Relaxed structures from a DFT study of Ga on Hf's site next to Y on Zr's site in HfZrO4 (Pc)

They can include metastable forms and reference structures, such as a clean host or a free molecule. Learned potentials proposed many of the starting structures, and made any amorphous part.

A periodic cell (GaHf23O96YZr23, charge -2), relaxed in r2SCAN:
144
Lattice="-5.2808 -10.1022 5.078 -5.2348 5.0511 -10.1561 5.2962 -5.0511 -10.1561" pbc="T T T"
Y -0.055 -1.253 -17.691
O -1.522 -5.019 -16.626
O -1.376 0.187 -16.421
O -0.708 -2.322 -15.773
Hf -2.42 -6.21 -15.251
Hf -2.37 -1.233 -15.203
Ga 0.32 -3.751 -15.056
O -1.106 -4.809 -14.073
O -3.789 -5.229 -13.969
O -3.797 -0.198 -13.975
O -1.148 0.19 -13.933
O -4.53 -7.911 -13.411
O -1.89 -7.17 -13.403
O -4.534 -2.882 -13.416
O 0.744 -2.884 -13.328
O -1.933 -2.123 -13.316
Zr -2.732 -8.887 -12.678
Zr -5.377 -6.228 -12.677
Zr -0.099 -6.179 -12.747
Zr -2.736 -3.867 -12.711
Zr 2.536 -3.868 -12.672
Zr -0.105 -1.182 -12.666
Zr -2.742 1.167 -12.704
O -1.355 -4.844 -11.451
O -1.348 -9.895 -11.409
O -4.004 -5.215 -11.415
O 1.266 -5.242 -11.403
O 3.907 -4.882 -11.419
O -3.992 -0.206 -11.418
O -1.371 0.201 -11.39
O -3.929 -10.201 -11.349
O -3.329 -7.853 -10.86
O -5.945 -7.235 -10.853
O -0.684 -7.224 -10.874
O -5.949 -2.199 -10.894
O -3.304 2.197 -10.91
O -3.304 -2.874 -10.838
O 1.963 -2.87 -10.829
O -0.664 -2.177 -10.817
Hf -2.435 -11.256 -10.155
Hf 0.2 -8.912 -10.164
Hf -2.413 -6.202 -10.169
Hf 0.222 -3.878 -10.15
Hf -5.042 1.159 -10.174
Hf -5.057 -8.922 -10.136
Hf 2.85 -6.231 -10.14
Hf -5.06 -3.861 -10.138
Hf -2.419 -1.18 -10.146
O -3.81 -10.292 -8.852
O -1.185 -9.902 -8.881
O 1.435 -5.257 -8.886
O -3.815 -5.249 -8.888
O -6.439 -4.877 -8.883
O -1.183 -4.85 -8.904
O 4.03 -4.805 -8.907
O -3.805 -0.271 -8.867
O -6.433 0.167 -8.94
O -1.181 0.188 -8.868
O 3.296 -7.269 -8.388
O -7.176 -2.206 -8.387
O -4.48 2.072 -8.45
O -1.923 -12.266 -8.335
O -4.556 -7.937 -8.314
O 0.665 -7.942 -8.341
O -7.178 -7.227 -8.34
O -1.938 -7.204 -8.34
O -4.567 -2.899 -8.314
O 0.726 -2.892 -8.322
O -1.908 -2.176 -8.323
Zr -0.145 -11.287 -7.611
Zr -2.765 -8.909 -7.599
Zr 2.481 -8.93 -7.621
Zr -5.403 -6.234 -7.606
Zr -0.134 -6.229 -7.622
Zr -8.03 -3.858 -7.608
Zr -2.783 -3.861 -7.62
Zr 2.522 -3.9 -7.607
Zr -0.137 -1.194 -7.6
Zr -5.407 -1.142 -7.573
Zr -2.825 1.175 -7.583
O -4.027 -10.29 -6.306
O 1.159 -10.281 -6.323
O -1.421 -9.919 -6.319
O -9.298 -5.249 -6.33
O -4.025 -5.236 -6.331
O 1.237 -5.24 -6.344
O -6.668 -4.875 -6.327
O -1.398 -4.858 -6.347
O -4.097 -0.118 -6.276
O -1.404 0.182 -6.318
O -0.716 -12.305 -5.778
O -3.342 -7.906 -5.775
O 1.894 -7.913 -5.791
O -5.957 -7.235 -5.766
O -0.721 -7.24 -5.797
O 1.932 -2.854 -5.777
O -8.618 -2.844 -5.814
O -3.34 -2.841 -5.797
O -5.983 -2.226 -5.782
O -0.706 -2.189 -5.779
O -3.38 2.245 -5.792
Hf 0.186 -13.995 -5.057
Hf -5.086 -8.931 -5.058
Hf 0.171 -8.921 -5.076
Hf -7.716 -6.232 -5.061
Hf -2.445 -6.216 -5.083
Hf -5.076 -3.873 -5.075
Hf 0.2 -3.878 -5.091
Hf -2.473 -1.147 -5.072
Hf -2.442 -11.283 -5.05
O -3.827 -10.287 -3.793
O -1.192 -9.912 -3.797
O -9.028 -5.164 -3.829
O -3.816 -5.236 -3.807
O -6.434 -4.852 -3.8
O -1.191 -4.862 -3.831
O -3.794 -0.166 -3.779
O -1.182 0.19 -3.807
O -1.931 -7.223 -3.274
O -4.56 -2.863 -3.274
O 0.702 -2.895 -3.268
O -1.934 -2.164 -3.267
O -1.94 -12.249 -3.217
O -4.565 -7.933 -3.249
O -7.204 -7.21 -3.235
Zr -0.145 -6.228 -2.554
Zr -2.781 -8.915 -2.526
Zr -5.416 -6.232 -2.53
Zr -2.782 -3.858 -2.536
Zr -0.142 -1.191 -2.54
O -4.036 -5.239 -1.258
O -1.408 -4.879 -1.292
O -4.044 -10.288 -1.249
O -1.41 -9.909 -1.245
O -3.357 -7.909 -0.716
O -5.991 -7.239 -0.701
O -3.357 -2.863 -0.719
O -0.72 -2.214 -0.731
Hf -2.456 -11.278 0.005
Hf -5.097 -8.925 0.003
Hf -2.448 -6.222 -0.003
O -3.836 -10.29 1.271
O -3.85 -5.254 1.263
O -4.591 -7.936 1.814
